Formula & Case & Functional & Remark & Result \\
\hline
low-density a-InGaZnO4 model with ρ = 5.24 g·cm⁻³ & O atom (neighbours Ga at 1.85 Å (which has 4 O), Ga at 2.12 Å (4 O), In at 2.17 Å (6 O), In at 2.30 Å (6 O); 2.81 Å from the defect) at an O vacancy holding one H (charge -1; as H on metal; the missing O was bonded to 2 Ga and 1 Zn; nearest metals Zn at 1.5 Å, Ga at 1.7 Å, Ga at 2.1 Å, In at 3.3 Å and In at 3.8 Å) & DFT (r2SCAN) & not checked against measurements; a learned potential made the glass; metals trap two of the electrons, and in HSE06 such forms are almost never as stable as charge +1; without the cell's charged background, about 0.2 eV higher per unit of positive charge; with the core hole its sign may differ & ΔEB(O 1s, initial state) with respect to the pristine-film O average -0.21 eV; O 1s binding energy shift in the initial-state approximation, relative to the same atom without the defect -0.83 eV \\
a-InGaZnO (In:Ga:Zn = 4:2:3) & O atom (bonded to 3 In and 1 Zn; 3.15 Å from the defect) at interstitial H (charge -1; as H on metal; nearest metals In at 1.8 Å, In at 2.0 Å, Ga at 2.1 Å, In at 2.6 Å and In at 3.5 Å) & DFT (r2SCAN) & not checked against measurements; a learned potential made the glass; usually not the lowest form at this charge; without the cell's charged background, about 0.2 eV higher per unit of positive charge; with the core hole its sign may differ & ΔEB(O 1s, initial state) with respect to the pristine-film O average 0.01 eV; O 1s binding energy shift in the initial-state approximation, relative to the same atom without the defect -0.19 eV \\
amorphous In-Ga-Zn oxide (In:Ga:Zn = 1:1:2) & O atom (bonded to 1 In, 1 Ga and 1 Zn; 3.00 Å from the defect) at an O vacancy holding one H (charge +1; as H on metal; the missing O was bonded to 2 Ga and 1 Zn; nearest metals Ga at 1.7 Å, Ga at 1.9 Å, Zn at 2.0 Å, In at 3.2 Å and Zn at 3.4 Å) & DFT (r2SCAN) & not checked against measurements; a learned potential made the glass; without the cell's charged background, about 0.2 eV higher per unit of positive charge; with the core hole its sign may differ & ΔEB(O 1s, initial state) with respect to the pristine-film O average -0.05 eV; O 1s binding energy shift in the initial-state approximation, relative to the same atom without the defect 0.14 eV \\
amorphous In-Ga-Zn oxide (In:Ga:Zn = 2:1:1) & O atom (bonded to 3 In and 1 Zn; 3.05 Å from the defect) at interstitial H (charge +1; as a hydroxyl; nearest metals Zn at 2.5 Å, In at 2.6 Å, In at 2.7 Å, In at 2.9 Å and In at 3.2 Å) & DFT (r2SCAN) & not checked against measurements; a learned potential made the glass; without the cell's charged background, about 0.2 eV higher per unit of positive charge; with the core hole its sign may differ & ΔEB(O 1s, initial state) with respect to the pristine-film O average 0.52 eV; O 1s binding energy shift in the initial-state approximation, relative to the same atom without the defect 0.01 eV \\
gallium zinc oxide (amorphous, 1 Ga per 5 Zn) & O atom (bonded to 1 Ga and 3 Zn; 2.85 Å from the defect) at interstitial H (charge +1; as a hydroxyl; nearest metals Zn at 2.4 Å, Zn at 2.4 Å, Zn at 2.6 Å, Zn at 2.8 Å and Zn at 2.8 Å) & DFT (r2SCAN) & not checked against measurements; a learned potential made the glass; includes a lasting rearrangement of the glass; without the cell's charged background, about 0.2 eV higher per unit of positive charge; with the core hole its sign may differ & ΔEB(O 1s, initial state) with respect to the pristine-film O average -0.18 eV; O 1s binding energy shift in the initial-state approximation, relative to the same atom without the defect -0.02 eV \\
indium zinc oxide (amorphous, 1 In per 3 Zn) & O atom (bonded to 1 In and 4 Zn; 3.29 Å from the defect) at an O vacancy holding one H (charge +1; as H on metal; the missing O was bonded to 1 In and 3 Zn; nearest metals Zn at 1.9 Å, In at 2.1 Å, Zn at 2.3 Å, Zn at 2.8 Å and Zn at 3.2 Å) & DFT (r2SCAN) & not checked against measurements; a learned potential made the glass; without the cell's charged background, about 0.2 eV higher per unit of positive charge; with the core hole its sign may differ & ΔEB(O 1s, initial state) with respect to the pristine-film O average 0.01 eV; O 1s binding energy shift in the initial-state approximation, relative to the same atom without the defect 0.08 eV \\
a-InGaZnO (In:Ga:Zn = 2:1:2) & O atom (of a hydroxyl; neighbours Zn at 1.94 Å (which has 4 O), Ga at 2.14 Å (5 O), In at 2.25 Å (4 O); H at 1.001 Å; 1.0 Å from the defect) at interstitial H (charge -1; as a hydroxyl; nearest metals Zn at 2.4 Å, Ga at 2.5 Å, Ga at 2.6 Å, In at 2.8 Å and Ga at 2.8 Å) & DFT (r2SCAN) & not checked against measurements; a learned potential made the glass; the structure isn't a minimum in HSE06; it may ionize in a larger cell; metals trap two of the electrons, and in HSE06 such forms are almost never as stable as charge +1; includes a lasting rearrangement of the glass; without the cell's charged background, about 0.2 eV higher per unit of positive charge; with the core hole its sign may differ & ΔEB(O 1s, initial state) with respect to the pristine-film O average 0.26 eV; O 1s binding energy shift in the initial-state approximation, relative to the same atom without the defect 0.33 eV \\
amorphous In-Ga-Zn oxide (In:Ga:Zn = 4:1:1) & O atom (bonded to 4 In; 2.81 Å from the defect) at interstitial H (charge -1; as a hydroxyl; nearest metals In at 2.4 Å, In at 2.4 Å, In at 2.5 Å, In at 2.9 Å and Ga at 3.0 Å) & DFT (r2SCAN) & not checked against measurements; a learned potential made the glass; metals trap two of the electrons, and in HSE06 such forms are almost never as stable as charge +1; includes a lasting rearrangement of the glass; without the cell's charged background, about 0.2 eV higher per unit of positive charge; with the core hole its sign may differ & ΔEB(O 1s, initial state) with respect to the pristine-film O average -0.03 eV; O 1s binding energy shift in the initial-state approximation, relative to the same atom without the defect -0.19 eV \\
indium gallium oxide (amorphous, 1 In per 2 Ga) & O atom (bonded to 1 In and 3 Ga; 3.95 Å from the defect) at interstitial H (charge -1; as a hydroxyl; nearest metals Ga at 2.5 Å, In at 2.6 Å, Ga at 2.7 Å, In at 2.7 Å and In at 3.5 Å) & DFT (r2SCAN) & not checked against measurements; a learned potential made the glass; metals trap two of the electrons, and in HSE06 such forms are almost never as stable as charge +1; includes a lasting rearrangement of the glass; without the cell's charged background, about 0.2 eV higher per unit of positive charge; with the core hole its sign may differ & ΔEB(O 1s, initial state) with respect to the pristine-film O average -0.06 eV; O 1s binding energy shift in the initial-state approximation, relative to the same atom without the defect -0.08 eV \\
a-InGaZnO (In:Ga:Zn = 3:1:1) & O atom (neighbours Ga at 1.85 Å (which has 4 O), Ga at 2.02 Å (5 O), In at 2.04 Å (4 O); 2.77 Å from the defect) at interstitial H (charge -1; as H on metal; nearest metals In at 1.8 Å, In at 2.2 Å, Ga at 2.6 Å, In at 2.8 Å and In at 3.4 Å) & DFT (r2SCAN) & not checked against measurements; a learned potential made the glass; usually not the lowest form at this charge; includes a lasting rearrangement of the glass; without the cell's charged background, about 0.2 eV higher per unit of positive charge; with the core hole its sign may differ & ΔEB(O 1s, initial state) with respect to the pristine-film O average -0.34 eV; O 1s binding energy shift in the initial-state approximation, relative to the same atom without the defect -0.77 eV \\
gallium zinc oxide (amorphous, 5 Ga per 1 Zn) & O atom (bonded to 3 Ga; 3.16 Å from the defect) at an O vacancy holding one H (charge -1; as H on metal; the missing O was bonded to 2 Ga and 1 Zn; nearest metals Ga at 1.2 Å, Ga at 1.8 Å, Zn at 2.5 Å, Ga at 3.3 Å and Ga at 3.3 Å) & DFT (r2SCAN) & not checked against measurements; a learned potential made the glass; metals trap two of the electrons, and in HSE06 such forms are almost never as stable as charge +1; without the cell's charged background, about 0.2 eV higher per unit of positive charge; with the core hole its sign may differ & ΔEB(O 1s, initial state) with respect to the pristine-film O average -0.55 eV; O 1s binding energy shift in the initial-state approximation, relative to the same atom without the defect -0.20 eV \\
amorphous In-Ga oxide (In:Ga = 1:5) & O atom (bonded to 3 In and 1 Ga; 2.57 Å from the defect) at an O vacancy (charge +2; the missing O was bonded to 2 In and 2 Ga; nearest metals Ga at 2.0 Å, In at 2.4 Å, In at 3.0 Å, Ga at 3.1 Å and In at 3.3 Å) & DFT (r2SCAN) & not checked against measurements; a learned potential made the glass; includes a lasting rearrangement of the glass; without the cell's charged background, about 0.2 eV higher per unit of positive charge; with the core hole its sign may differ & ΔEB(O 1s, initial state) with respect to the pristine-film O average 0.46 eV; O 1s binding energy shift in the initial-state approximation, relative to the same atom without the defect 0.55 eV \\
amorphous In-Ga-Zn oxide (In:Ga:Zn = 3:2:1) & O atom (bonded to 2 In, 1 Ga and 1 Zn; 2.64 Å from the defect) at an O vacancy holding one H (charge +1; as H on metal; the missing O was bonded to 2 In and 1 Zn; nearest metals In at 1.9 Å, Zn at 2.3 Å, In at 2.6 Å, Ga at 2.9 Å and Ga at 3.3 Å) & DFT (r2SCAN) & not checked against measurements; a learned potential made the glass; includes a lasting rearrangement of the glass; without the cell's charged background, about 0.2 eV higher per unit of positive charge; with the core hole its sign may differ & ΔEB(O 1s, initial state) with respect to the pristine-film O average 0.00 eV; O 1s binding energy shift in the initial-state approximation, relative to the same atom without the defect 0.38 eV \\
amorphous In-Ga-Zn oxide (In:Ga:Zn = 1:3:2) & O atom (of a hydroxyl; neighbours Ga at 1.99 Å (which has 5 O), Ga at 2.02 Å (4 O), In at 2.43 Å (5 O); H at 0.971 Å; 0.97 Å from the defect) at an O vacancy holding two H (charge +2; as one H on metal and a hydroxyl; the missing O was bonded to 2 In, 1 Ga and 1 Zn; nearest metals Ga at 1.7 Å, In at 2.2 Å, Zn at 2.6 Å, In at 2.7 Å and Ga at 3.7 Å) & DFT (r2SCAN) & not checked against measurements; a learned potential made the glass; without the cell's charged background, about 0.2 eV higher per unit of positive charge; with the core hole its sign may differ & ΔEB(O 1s, initial state) with respect to the pristine-film O average 1.60 eV; O 1s binding energy shift in the initial-state approximation, relative to the same atom without the defect 1.94 eV \\
amorphous In-Zn oxide (In:Zn = 1:1) & O atom (bonded to 3 In and 1 Zn; to 2 In and 1 Zn without the defect; 2.98 Å from the defect) at interstitial H (charge -1; as a hydroxyl; nearest metals In at 2.7 Å, In at 2.7 Å, In at 2.9 Å, In at 3.1 Å and Zn at 3.1 Å) & DFT (r2SCAN) & not checked against measurements; a learned potential made the glass; it may ionize in a larger cell; metals trap two of the electrons, and in HSE06 such forms are almost never as stable as charge +1; includes a lasting rearrangement of the glass; without the cell's charged background, about 0.2 eV higher per unit of positive charge; with the core hole its sign may differ & ΔEB(O 1s, initial state) with respect to the pristine-film O average -0.02 eV; O 1s binding energy shift in the initial-state approximation, relative to the same atom without the defect -0.09 eV \\
amorphous In-Ga-Zn oxide (In:Ga:Zn = 2:2:1) & O atom (neighbours Ga at 1.79 Å (which has 4 O), In at 2.16 Å (5 O), In at 2.21 Å (5 O)), defect-free, quenched sample 5 & DFT (r2SCAN) & not checked against measurements; a learned potential made the glass & ΔEB(O 1s, initial state) with respect to the pristine-film O average -0.03 eV \\